{"compound": "one Ga atom on free-standing monolayer h-BN with a single N vacancy", "system": "where it lands from below", "method": "r2SCAN+rVV10", "q_Bader(Ga) [e]": 0.27, "site-projected moment of Ga (Hirshfeld scheme) [Bohr magnetons]": 0.00, "total magnetization [Bohr magnetons]": 0, "nearest-neighbour Ga–B distance [Å]": 2.11}
{"compound": "wurtzite GaN", "space_group": "P63mc", "system": "interstitial H next to interstitial H, charge 0", "method": "DFT-r2SCAN", "average partial charge from Bader analysis of 3 gallium atoms 2.1 Å away from the defect center [e]": 1.63, "average partial charge from Bader analysis of 3 nitrogen atoms 2.2 Å away from the defect center [e]": -1.60, "average partial charge from Bader analysis of 3 nitrogen atoms 2.4 Å away from the defect center [e]": -1.61, "average partial charge from Bader analysis of 3 gallium atoms 2.6 Å away from the defect center [e]": 1.61, "average partial charge from Bader analysis of 2 gallium atoms 3.9 Å away from the defect center [e]": 1.61}
{"compound": "monoclinic IGZO (InGaZnO4)", "space_group": "P2/m, monoclinic", "system": "vacancy–Zn defect pair (V_O–Zn_Ga), Ga and Zn ordered in rows, charge -1, on the O site with 2 Ga at 1.88 to 2.15 Å and 2 Zn at 1.97 Å, atom: Ga with 5 O at 1.86 to 2.20 Å, 3.3 Å from the defect", "method": "DFT-r2SCAN", "ground-state q_Bader(Ga) [e]": 1.91, "shift in the QTAIM atomic charge of Ga from its value in the defect-free crystal [e]": -0.02}
{"compound": "zinc-blende GaAs", "space_group": "F-43m", "system": "Si on As's site, charge -1", "method": "DFT-r2SCAN", "average partial charge from Bader analysis of 4 gallium atoms 2.4 Å away from the defect center [e]": 0.49, "average partial charge from Bader analysis of 11 arsenic atoms 4.0 Å away from the defect center [e]": -0.67}
{"compound": "β-gallium(III) oxide", "system": "O–Ge defect pair (O_i–Ge_Ga), charge -1, on the Ga site with 4 O at 1.84 to 1.87 Å, atom: Ga with 5 O at 1.87 to 1.95 Å, 1.9 Å from the defect", "method": "DFT-r2SCAN", "ground-state q_Bader(Ga) [e]": 1.95, "shift in the QTAIM atomic charge of Ga from its value in the defect-free crystal [e]": 0.04}
{"compound": "CuAu-type In0.5Ga0.5As", "system": "H–vacancy defect pair (H_i–V_Ga), (001) layers occupied alternately by In and Ga (in practice a mostly random solid solution), charge q = -2", "method": "DFT-r2SCAN", "average partial charge from Bader analysis of 2 gallium atoms 4.2 Å away from the defect center [e]": 0.64, "average partial charge from Bader analysis of 2 indium atoms 4.2 Å away from the defect center [e]": 0.67, "average partial charge from Bader analysis of 2 indium atoms 4.6 Å away from the defect center [e]": 0.68, "net Bader charge of one gallium atom located 4.7 Å from the centre of the defect [e]": 0.65}
{"compound": "orthorhombic nickel monosilicide (NiSi)", "space_group": "Pnma, orthorhombic", "system": "substitutional Ga impurity at the Ni site", "method": "DFT-r2SCAN", "Ga Bader charge [e]": 0.23, "Ga magnetic moment [Bohr magnetons]": 0.0, "relaxation volume [Å³]": 8.3, "shortest Ga-Si interatomic distance [Å]": 2.42, "shortest Ga-Ni interatomic distance [Å]": 2.57}
{"compound": "additional Ga atom in organosilicate glass (SiCOH) with a 25% fraction of CH2 bridging groups", "system": "charge state +3, ground-state site in each structural model, averaged over models", "method": "DFT-r2SCAN", "remark": "the glass is a bond-switching model", "q_Bader(Ga) [e]": 1.40, "total magnetization [Bohr magnetons]": 0}
{"compound": "extra Ga atom in ordinary-density amorphous SiO2 built by bond switching", "system": "q = +1, mean over supercells", "method": "DFT-r2SCAN", "remark": "the glass is a bond-switching model", "Bader atomic charge of Ga at the TS of the hop [e]": 0.88, "total magnetisation at the diffusion saddle point [Bohr magnetons]": 0, "minimum Ga–neighbour separation at the saddle point of the migration path [Å]": 2.40, "host strain energy at the saddle point of the hop [eV]": 0.41}
{"compound": "w-aluminum nitride", "system": "vacancy–Ga defect pair (V_N–Ga_Al), charge -1, atom: Ga with 3 N at 2.01 to 2.04 Å, part of the defect", "method": "DFT-r2SCAN", "remark": "the vacancy's electrons may be shared out unevenly", "ground-state q_Bader(Ga) [e]": 0.47}